DFT results

Calculations on the reaction Al-O + HCl → Al-Cl + H-O of one molecule with one Al-O bond in a-Al$_2$SiO$_5$ (single representative site, r(Al–O) = 1.81 Å, 4 O on the attacked Al, 1 Si + 2 Al on the leaving O, angles to the bond 112°/122°) with r2SCAN on r2SCAN+rVV10 geometries (remark: the same calculation in r2SCAN+rVV10 missed its lab check on reaction energies; a learned potential made the glass; other bonds change too; the search is unsure in glasses with a metal) yield a reaction energy (from the free gas and the empty glass, negative if favourable) of 1.64 eV.